compound, symmetry, system, method, remark, result, experiment
trigonal K2Sc9Te10, P-3m1, -, r²SCAN+rVV10, -, heat of formation -1.31 eV atom⁻¹, -
Ta2VBi, P4/nmm, -, "a learned potential, on a structure that the potential relaxed and DFT didn't", -, "volume of the MLFF-optimized structure without DFT optimization 20.04 Å³/atom; formation energy from a machine-learning potential on its own relaxed structure without DFT relaxation 0.090 eV atom⁻¹; machine-learned force field energy above the hull of competing phases (MLFF-optimised geometry, not optimised by DFT) 129 meV atom⁻¹", -
molybdenite (MoS2), P6_3/mmc, -, r²SCAN+rVV10, -, mass density 4.90 g/cm³; E_compound − E_competing phases -258 meV atom⁻¹; cohesive energy 5.04 eV atom⁻¹, "density 5060 kg/m³ (hexagonal, 298 K), cohesive energy 5.18 eV per atom"
Ni4Cu4GaAl7, P4/mmm, -, DFT-r2SCAN, -, mass density 6.29 g/cm³; E_compound − E_competing phases 44 meV atom⁻¹; cohesive energy 4.31 eV atom⁻¹; electronic DOS g(E_F) 0.24 per eV per atom, -
rhombohedral Zr3Ti4N8, R-3m, He_i center, DFT-r2SCAN, in a cell of 15 atoms, single-atom helium binding energy in the host -0.82 eV; partial atomic volume of a single added He atom 1.7 Å³, -
monoclinic Fe(NO3)2, P2_1/c, -, r²SCAN+U+rVV10, -, shear modulus μ 20 GPa; tensile modulus 51 GPa, -
Fe2CoRhPd, I4mm, -, DFT-r2SCAN, -, mass density 9.72 g/cm³; E_compound − E_competing phases 59 meV atom⁻¹; cohesive energy 4.85 eV atom⁻¹; electronic DOS g(E_F) 0.59 per eV per atom, -
rhombohedral Ag6Sn6WSb3Te16, R-3m, -, DFT-r2SCAN, the magnetic order is undecided, magnetization M 0.07 μB per atom, -
ilmenite-type MgGeO3, -, -, DFT-r2SCAN, -, shear modulus μ 108 GPa; tensile modulus 271 GPa, -
NbGe2, P6222, -, r²SCAN-L, -, volume 16.3 Å³/atom, -
α′-P4Se3, -, -, r²SCAN+rVV10, -, B_0 11 GPa, -
orthorhombic Pd6PtAu2Hg9, Cmmm, (010) surface plane, DFT-r2SCAN, -, surface formation energy 0.78 J/m^2, -